First-principles data

| Formula | Case | Method | Remark | Core-level O 1s binding-energy shift (relative to the same atom without the defect) [eV] |
|---|---|---|---|---|
| amorphous Al2O3 on amorphous InGa3Zn2O8 | O atom (bonded to 1 H at 0.99 Å, 1 Ga at 1.96 Å and 1 Zn at 2.21 Å; bonded to the added H; 4.0 Å into the amorphous InGa3Zn2O8 from the interface) at W on Ga's site with added H (charge +3; spin moment 1 μB; 2.7 Å into the amorphous InGa3Zn2O8 from the interface) in a stack | r²SCAN ΔSCF on HSE06 geometries | atoms' shifts narrowly missed their lab check; one small model of the interface; the mean of any spin-split line; includes a wider rearrangement of the stack; a lower structure may be missing | 2.18 |
| ZrO$_{2}$ on Al$_{2}$O$_{3}$ (both amorphous) | O atom (bonded to 2 Al at 1.81 to 1.88 Å and 1 Zr at 2.22 Å; 4.4 Å from the defect's centre; 1.5 Å into the amorphous Al2O3 from the interface) at an O vacancy (charge +2; 0.6 Å into the amorphous ZrO2 from the interface) in a stack | HSE06 ΔSCF | atoms' shifts narrowly missed their lab check; one small model of the interface; includes a wider rearrangement of the stack | 0.72 |